Task: estimate the r2SCAN meta-GGA result for S substituting for Sc at the Σ3 (112)[1-10] symmetric tilt grain boundary in L12 Al3Sc (substituting on the most open Sc site, one solute atom per 1.64 nm²) (remark: not checked against measurements).
Answer: impurity segregation energy with respect to a substitutional lattice site in bulk Al3Sc (negative if bound) -1.98 eV

Q: What does r2SCAN meta-GGA give for Sc substituting for Al at the coincidence interface of Al3Sc(111) with Ru(0001) (substituting on the most open Al site, one antisite atom per 0.87 nm², matched at 3:13 surface cells, rotated by 16.1°, Ru strained by 2.7% and 2.7%) (remark: not checked against measurements; an idealized interface, with no sites tried inside the Ru)?
A: The impurity segregation energy with respect to a substitutional lattice site in bulk Al3Sc (negative if bound) is -0.14 eV.

Q: What does r2SCAN+rVV10 give for Si substituting for Al at the coincidence interface of Al3Sc(111) with two sheets of graphene (substituting on the most open Al site, one solute atom per 0.87 nm², matched at 3:16 surface cells, rotated by 30°, graphene strained by 1.8% and 1.8%) (remark: not checked against measurements; an idealized interface, with no sites tried inside the graphene)?
A: The impurity segregation energy with respect to a substitutional lattice site in bulk Al3Sc (negative if bound) is -0.55 eV.

Q: What does RPBE give for Al at the Sc site in the (111)-oriented Al3Sc/TiN coincidence-lattice interface with N-terminated TiN (one antisite atom per 0.87 nm², matched at 1:4 surface cells, rotated by 0°, TiN strained by -3.4% and -3.4%) (remark: not checked against measurements; an idealized interface, with no sites tried inside the TiN)?
A: The min E_seg vs. substitutional solute in bulk Al3Sc (E_seg < 0: segregation favored) is -1.00 eV.